| Compound | Symmetry | Theory | Remark | Mixing energy relative to Mo and Ti in the Im-3m structure [meV per atom] |
|---|---|---|---|---|
| TiMo | Pm-3m | revTPSS | doubtful: it includes the strain energy of another functional's geometry | -91.05 |